{"compound": "ZrPdSb", "space_group": "Pnma, No. 62", "system": "neutral Pd_Zr, simulation box of 24 atoms", "method": "HISS", "electronic density of states near the Fermi level (within about 0.4 eV) [states/eV per atom]": 0.322}
{"compound": "NbVO₅", "space_group": "Pnma, No. 62", "system": "Ge_Nb, 1-in-4 replacement", "method": "DFT-r2SCAN", "a [Å]": 11.78, "unit cell dimension b [Å]": 5.486, "lattice parameter c [Å]": 6.886, "average of the 6 shortest interatomic distances from the doping site [Å]": 1.867, "atomic volume change ΔΩ/Ω0 [%]": -3.622}
{"compound": "Al2InGaN4", "space_group": "Cm", "method": "SevenNet-l3i5+D3(BJ) (machine-learned potential)", "heat of formation [eV/atom]": -0.86}
{"compound": "MgAgSn", "space_group": "I4/mmm", "system": "(110) surface, 6.8 Å film", "method": "DFT-HSE06", "calculated energy gap [eV]": 0.00}
{"compound": "(100)-oriented SrAgTeF surface", "space_group": "P4/nmm, No. 129", "system": "film 4.3 angstroms in thickness", "method": "DFT-HSE06", "⟨dNN⟩ [Å]": 2.577, "slab thickness d between the centres of the outermost atoms [Å]": 3.508, "shortest interatomic distance [Å]": 2.381}
{"compound": "(001)-oriented Fe₂GeO₅ surface", "space_group": "Cmcm, No. 63", "system": "film 14.2 angstroms in thickness", "method": "DFT-HSE06", "VBM depth below vacuum [eV]": 7.88}
{"compound": "VMo₇", "space_group": "P4/mmm, No. 123", "method": "vdW-DF3-opt1", "electronic density of states near the Fermi level (within about 0.4 eV) [states/eV per atom]": 0.587}
{"compound": "(101̄1)-oriented CaMg₆Zn₆ surface", "space_group": "P6/mmm, No. 191", "system": "film 4.2 angstroms in thickness", "method": "DFT-HSE06", "E_vac − EF [eV]": 3.60}